Task: estimate the binary-encounter-Bethe (BEB) theory on G0W0 levels//ωB97X-D3(BJ) result for gaseous P(NEtMe)2(OH) (name: bis(ethylmethylamino)(hydroxy)phosphine) (remark: not checked against measurements).
Answer: electron collisional ionisation rate coefficient in a Maxwellian plasma with kT_e = 2 eV 9.1e-16 m³/s, electron collisional ionisation rate coefficient in a Maxwellian plasma with kT_e = 3 eV 6.4e-15 m³/s, electron collisional ionisation rate coefficient in a Maxwellian plasma with kT_e = 5 eV 3.9e-14 m³/s and electron collisional ionisation rate coefficient in a Maxwellian plasma with kT_e = 10 eV 2e-13 m³/s

Q: What does DFT-r2SCAN give for a free-standing wire, 1.02 nm across and running along [010], of TiSi (#62) (20-atom Ti$_{10}$Si$_{10}$ repeat unit) (remark: this method missed its lab check on elements' work functions; magnetic here, unlike the bulk, perhaps spuriously)?
A: The work function is 3.84 eV.

Q: What does DFT-r2SCAN give for a free-standing (001) nanofilm (thickness 2.98 nm) of TiSi$_2$ (#70) (a < b < c, 14 atomic layers thick, ordered H adlayer on the top surface at 5.1 atoms/nm²)?
A: The N(E$_F$) per atom of the conductor is 0.386 states/(eV atom).

Q: What does DFT-r2SCAN give for N on O's site next to a vacancy of Mg in MgO (Fm-3m) (charge +1, Cs symmetry)?
A: The N-O bond distance at the defect site is 1.319 Å and the total spin magnetic moment is 2 Bohr magnetons.

Task: estimate the PBE0-D3(BJ)//ωB97X-D3(BJ) result for the gas-phase reaction RuOF$_4$ + CH$_3$OH → RuO(CH$_3$O)F$_3$ + HF (remark: the same calculation in ωB97M-V missed its lab check on activation energies).
Answer: ΔH‡(298 K) relative to separated reactants on the singlet surface -10.7 kJ mol⁻¹

Q: What does DFT-r2SCAN give for an O atom (bonded to 2 Ga and 1 Zn; 3.25 Å from the defect) at interstitial H (charge +1; as a hydroxyl; nearest metals Ga at 2.5 Å, Ga at 2.6 Å, Ga at 2.6 Å, Ga at 2.7 Å and Ga at 3.3 Å) in amorphous Ga-Zn oxide (Ga:Zn = 5:1) (remark: not checked against measurements; a learned potential made the glass; includes a lasting rearrangement of the glass; without the cell's charged background, about 0.2 eV higher per unit of positive charge; with the core hole its sign may differ)?
A: The initial-state O 1s binding energy relative to the average for oxygen in the defect-free film is 0.20 eV and the initial-state O 1s core-level shift (CLS) from the same atom's binding energy in the pristine structure is 0.21 eV.

Q: What does transition-state theory on RPBE//r2SCAN+rVV10 give for the ligand transfer F* + HCl → Cl* + HF, which hands Cl to a top Y atom (originally bonded to 8 F) on YF3(010) (1.66 nm² cell) (remark: r2SCAN+rVV10 missed its lab check on barriers; a lower path may exist)?
A: The base-10 logarithm of the forward rate per unoccupied site in s⁻¹, from the gas at 1 Torr, 150 °C is -5.0, the base-10 logarithm of the forward rate per unoccupied site in s⁻¹, from the gas at 1 Torr, 250 °C is -3.7 and the base-10 logarithm of the forward rate per unoccupied site in s⁻¹, from the gas at 1 Torr, 350 °C is -2.7.

Task: estimate the rev-vdW-DF2 result for an ordered monolayer of the thiol C12H10S (R-SH → RS* + ½ H2, R = biphenyl-4-yl) on (110) face of bare tantalum (3.72 molecules/nm², 2 per cell) (remark: this kind of calculation missed its lab check; such changes were mostly too negative; a packing with broken molecules is lower, so the layer may not last).
Answer: ΔΦ -1.70 eV

Task: estimate the r2SCAN-D4/SMD//B3LYP-D4 result for Si–Br bond scission via acid hydrolysis with H$_3$O⁺(aq) in the post-halogen-etch silicon model cluster Si(SiH$_3$)$_3$–Br (+1 explicit H2O, [etchant] = 1 M, associative route) (remark: this method missed its lab check; no saddle was found, so a constrained structure stands in for it; with so few waters the separated reactants lie too high, so the etchant seems too reactive).
Answer: Gibbs free energy of the first transition state (Si-O bond formation) relative to the separated reactants at 25 °C 92.6 kJ mol⁻¹ and relative free energy of TS2 at 25 °C (Si-Br cleavage, separated reactants taken as zero) 123.9 kJ mol⁻¹

Task: estimate the r2SCAN on HSE06 geometries result for a fluorine-on-oxygen substitution paired with a fluorine-on-oxygen substitution in alpha-quartz GeO$_2$ (charge -1, spin 1/2, about C1 symmetry, nucleus: F with 1 Ge at 1.73 Å, part of the defect, 2.58 Å from the atom with the most spin) (remark: this charge is never the stable one; in a test radical the isotropic part was over 25% off the all-electron value).
Answer: Fermi contact hyperfine constant for ¹⁹F 371 MHz and anisotropic hf coupling A$_{aniso}$ of ¹⁹F (A∥ = A$_{iso}$ + 2A_aniso) 32.8 MHz

Task: estimate the r2SCAN+rVV10//rev-vdW-DF2 result for the reaction CH2CHCHC* → CHCHCHC* + H* on Rh(100) (remark: the same calculation in rev-vdW-DF2 missed its lab check).
Answer: E$_{TS}$ − E$_{IS}$, with the adsorbed reactant as initial state 0.35 eV

Q: What does DFT-HSE06 give for a vanadium-on-titanium substitution in rutile (TiO$_2$) (charge -1, spin 1, about D2h symmetry, nucleus: Ti with 6 O at 1.93 to 2.00 Å, 3.57 Å from the atom with the most spin, mean of 4 alike)?
A: The spin-up minus spin-down electron count in the atom's Voronoi cell is 0.005 electrons and the d-projected spin magnetization within the atom's PAW sphere is 0.005 electrons.